Calculated properties

According to r2SCAN, V4FeRu3 (Pmmm) has an elastic constant (C11) of 363 GPa, an elastic constant (C12) of 168 GPa, an elastic constant (C13) of 173 GPa, an elastic constant (C22) of 339 GPa, an elastic constant (C23) of 158 GPa and an elastic constant (C33) of 339 GPa.

At the r²SCAN+U+rVV10 level, Fe5(TeO3)6Cl2 (No. 1) shows a net spin moment (with spin-orbit coupling) of 13.99 μB per formula unit.

According to r²SCAN+rVV10, Ca2SbSe (No. 12) has a permittivity at 633 nm (ε1) of 1.9 and a permittivity at 633 nm (ε2) of 1.8.

According to r²SCAN+rVV10, C14H12Br2S3 (P21212) has a volume of 12.3 Å³ per atom.